We ran r2SCAN on WAg₂O₄ (Pnnm) and found that its average QTAIM charge of Ag is 0.70 e, its average QTAIM charge of W is 3.05 e and its average QTAIM charge of O is -1.11 e.
When MnCoKCl₅ (C2/c) is calculated with r2SCAN+U+rVV10, the average QTAIM charge of K is 0.87 e, the average QTAIM charge of Co is 1.23 e, the average QTAIM charge of Mn is 1.47 e and the average QTAIM charge of Cl is -0.72 e.
When PdSc₃S (Cmcm) is calculated with r2SCAN, the average QTAIM charge of Sc is 1.43 e, the average QTAIM charge of Pd is -2.58 e and the average QTAIM charge of S is -1.73 e.
We ran r2SCAN+rVV10 on C₂₃H₄₀N₂O₅ (P1) and found that its average QTAIM charge of C is 0.30 e, its average QTAIM charge of H is 0.05 e, its average QTAIM charge of O is -1.22 e and its average QTAIM charge of N is -1.30 e.
We ran r2SCAN on AuTa₅S (F4̄3m) and found that its average QTAIM charge of Ta is 0.61 e, its average QTAIM charge of Au is -1.54 e and its average QTAIM charge of S is -1.53 e.
When Ga₃Cu₂Ti (Cmmm) is calculated with r2SCAN, the average QTAIM charge of Ti is 1.23 e, the average QTAIM charge of Cu is -0.27 e and the average QTAIM charge of Ga is -0.23 e.
When ReLuRa₂O₆ (Fm3̄m) is calculated with r2SCAN, the average QTAIM charge of Ra is 1.61 e, the average QTAIM charge of Lu is 2.16 e, the average QTAIM charge of Re is 2.53 e and the average QTAIM charge of O is -1.32 e.
We ran r2SCAN+rVV10 on C₆H₁₈FeHgN₄S₅Sb₂ (P1̄) and found that its average QTAIM charge of N is -1.16 e, its average QTAIM charge of H is 0.16 e, its average QTAIM charge of Hg is 0.54 e, its average QTAIM charge of Fe is 1.28 e, its average QTAIM charge of Sb is 1.17 e and its average QTAIM charge of C is 0.32 e.
We ran r2SCAN on SnPdSr₂O₆ (P2₁/c) and found that its average QTAIM charge of Sr is 1.63 e, its average QTAIM charge of Pd is 1.52 e, its average QTAIM charge of Sn is 2.55 e and its average QTAIM charge of O is -1.22 e.
When MoEuON₂ (P1) is calculated with r2SCAN, the average QTAIM charge of Eu is 1.75 e, the average QTAIM charge of Mo is 2.33 e, the average QTAIM charge of O is -1.30 e and the average QTAIM charge of N is -1.39 e.
When AlZr₅ (P6̄2m) is calculated with r2SCAN, the average QTAIM charge of Zr is 0.19 e and the average QTAIM charge of Al is -0.96 e.
We ran r2SCAN+rVV10 on ZnCdRb₂P₂ (P6̄m2) and found that its average QTAIM charge of Rb is 0.75 e, its average QTAIM charge of Cd is 0.37 e, its average QTAIM charge of Zn is 0.46 e and its average QTAIM charge of P is -1.16 e.
When NaBaFe2F9 (P21/c) is calculated with r2SCAN+U, the average QTAIM charge of Na is 0.92 e, the average QTAIM charge of Ba is 1.77 e, the average QTAIM charge of Fe is 2.13 e and the average QTAIM charge of F is -0.77 e.
When AgIr₃Y₄ (R3̄m) is calculated with r2SCAN, the average QTAIM charge of Y is 1.67 e, the average QTAIM charge of Ir is -1.93 e and the average QTAIM charge of Ag is -0.88 e.
When Au₂EuLa (P2₁/m) is calculated with r2SCAN, the average QTAIM charge of La is 1.48 e, the average QTAIM charge of Eu is 1.29 e and the average QTAIM charge of Au is -1.38 e.
We ran r2SCAN+U on La2MnVO6 (P21/c) and found that its average QTAIM charge of La is 2.15 e, its average QTAIM charge of Mn is 1.56 e, its average QTAIM charge of V is 2.17 e and its average QTAIM charge of O is -1.34 e.